With DFT (PBEsol), we obtain for Ba2PdNiSb2 [P-6m2] (-1.2% biaxial strain in the (0001) plane) an average volume per atom of 27.7 Å³ per atom.
Calculations on Sc4CSeS2 [P-1] (+2.4% biaxial strain in the (001) plane) with DFT-LDA yield a mean density of states in a window of roughly ±0.4 eV centred on EF of 0.363 states/eV per atom.
With TASK, we obtain for PbMgLa2O5 [Immm] a conduction-band effective mass of 0.54 mₑ.
Calculations on Zr3PO [R-3] with SevenNet-0 (machine-learned potential) yield an average volume per atom of 16.8 Å³ per atom.
Calculations on Fe2AgMg3 [P4/mmm] with optPBE-vdW yield a ΔHf of 0.11 eV atom⁻¹.
Calculations on Cr3C [Pnma] with DFT-LDA yield a mean density of states in a window of roughly ±0.4 eV centred on EF of 0.837 states/eV per atom.
Calculations on TiNb3CN3 [P3m1] (-1.2% uniaxial strain along [11-20]) with DFT-LDA yield a mean density of states in a window of roughly ±0.2 eV centred on EF of 0.428 states/eV per atom.
With TM, we obtain for Nb5Mo4 [P-3m1] a calculated energy gap of 0.00 eV.
With r²SCAN+SOC, we obtain for Ag2AuSb4 [C2/m] (+0.5% biaxial strain in the (001) plane) a mean density of states in a window of roughly ±0.2 eV centred on EF of 0.481 states/eV per atom.
Calculations on SrFeCr2O8 [P-3m1] (+2% uniaxial strain along [11-20]) with r2SCAN meta-GGA yield a net magnetization of 0.33 μB per atom.
Calculations on CeRuCo [Imma] with DFT (PBEsol) yield an average volume per atom of 15.8 Å³ per atom.
Calculations on AgInSn [C2/m] with PET-OMat-S (machine-learned potential) (remark: doubtful: it relaxed to a cell whose proportions differ from the given one's by over 8%) yield an arithmetic mean of the Voigt and Reuss shear moduli of 4.65 GPa, a Hill-averaged Young's modulus of 13.47 GPa, a VRH Poisson's ratio of 0.447, a polycrystalline longitudinal elastic wave velocity vl of 2.572 km s⁻¹, a transverse elastic wave velocity in the polycrystal of 0.795 km s⁻¹ and an elastic Debye temperature θD of 91.41 K.
With MN15-L, we obtain for Sc3BiN [Pm-3m] (on the lattice of Sc3InN) a mean density of states in a window of roughly ±0.2 eV centred on EF of 0.751 states/eV per atom.
With r2SCAN meta-GGA, we obtain for LaCl3 [P63/mmc] a ΔHf of -2.63 eV atom⁻¹. Experiment gives LaCl3 (P63/m) a formation enthalpy of -1072.2 kJ/mol (298 K).
Calculations on ordered Cd0.6Zn0.4Se0.6Te0.4 [R3m] (at 4 GPa) with SevenNet-0 (machine-learned potential) yield an average volume per atom of 22.5 Å³ per atom.
With r2SCAN meta-GGA, we obtain for ordered Hf0.5Ti0.5Cl3 [Fm-3m] a C44 of 14.25 GPa, a maximum atom-resolved spin moment of 1.509 μB and a polycrystalline longitudinal elastic wave velocity vl of 4.977 km s⁻¹.